{"formula": "bare Ir(111)", "case": "surface Ir atom (bonded to 9 Ir, and to C of the adsorbate; 0.1 Å above the adsorbate-free surface's top heavy atom; one of 2 alike) beside intact adsorbed C2H2, coverage 0.98 per nm²", "xc": "PBEsol ΔSCF on r2SCAN+rVV10 geometries", "Ir 4f7/2 core-level binding energy relative to EF (calibrated against one experimental peak) [eV]": 60.59, "Ir 4f7/2 binding energy shift relative to the substrate peak [eV]": -0.22}